At the DD-PBE0 on HSE06 geometries level, a B dopant on a Ga site in gallium(III) nitride (charge +1, spin 1/2, about C3v symmetry, nucleus: Ga with 4 N at 1.95 Å, 4.35 Å from the atom with the most spin, mean of 6 alike) (remark: the isotropic part lacks core polarization) shows an isotropic hyperfine parameter a(⁶⁹Ga) of -6.05 MHz and an axial hyperfine coupling constant b of ⁶⁹Ga (with A∥ = a + 2b) of 0.86 MHz.